Simulation summary

Mg32SnC15 (Im-3m, no. 229)
functional: hybrid DFT (HSE06)
E_f: 0.27 eV/atom

Li2FeScO4 (Imma, no. 74)
functional: r2SCAN+U
E_f: -2.59 eV/atom